* Sc₃Ge₂S (Immm): DFT-r2SCAN critical temperature for superconductivity with Coulomb parameter μ* = 0.10 0.18 K, critical temperature for superconductivity with Coulomb parameter μ* = 0.16 0.00 K
* PtGa (P213): DFT-r2SCAN critical temperature for superconductivity with Coulomb parameter μ* = 0.10 0.00 K, critical temperature for superconductivity with Coulomb parameter μ* = 0.16 0.00 K
* ScSi2 (I41/amd): DFT-r2SCAN critical temperature for superconductivity with Coulomb parameter μ* = 0.10 3.4 K, critical temperature for superconductivity with Coulomb parameter μ* = 0.16 0.99 K
* molybdenum aluminum germanide Mo₆AlGe (Pm3̄): DFT-r2SCAN critical temperature for superconductivity with Coulomb parameter μ* = 0.10 2.6 K, critical temperature for superconductivity with Coulomb parameter μ* = 0.16 0.67 K
* KHg2-type SrAl₂: DFT-r2SCAN critical temperature for superconductivity with Coulomb parameter μ* = 0.10 0.00 K, critical temperature for superconductivity with Coulomb parameter μ* = 0.16 0.00 K
* cobalt nickel silicide CoNiSi₄ (R3̄m): DFT-r2SCAN critical temperature for superconductivity with Coulomb parameter μ* = 0.10 0.00 K, critical temperature for superconductivity with Coulomb parameter μ* = 0.16 0.00 K
* La2GaP (Cmcm): DFT-r2SCAN critical temperature for superconductivity with Coulomb parameter μ* = 0.10 0.17 K, critical temperature for superconductivity with Coulomb parameter μ* = 0.16 0.00 K
* B11 TiAu (P4/nmm): PBEsol + SOC critical temperature for superconductivity with Coulomb parameter μ* = 0.10 0.00 K, critical temperature for superconductivity with Coulomb parameter μ* = 0.16 0.00 K
* intermetallic ScAg₂Al (Fm3̄m): DFT-r2SCAN critical temperature for superconductivity with Coulomb parameter μ* = 0.10 0.11 K, critical temperature for superconductivity with Coulomb parameter μ* = 0.16 0.00 K
* intermetallic YAu₂ (I4/mmm): DFT-r2SCAN critical temperature for superconductivity with Coulomb parameter μ* = 0.10 0.00 K, critical temperature for superconductivity with Coulomb parameter μ* = 0.16 0.00 K
* Ta4N5 (I4/m): DFT-r2SCAN critical temperature for superconductivity with Coulomb parameter μ* = 0.10 13 K, critical temperature for superconductivity with Coulomb parameter μ* = 0.16 9.9 K
* scandium magnesium germanide Sc₂MgGe₂ (P4/mbm): DFT-r2SCAN critical temperature for superconductivity with Coulomb parameter μ* = 0.10 0.00 K, critical temperature for superconductivity with Coulomb parameter μ* = 0.16 0.00 K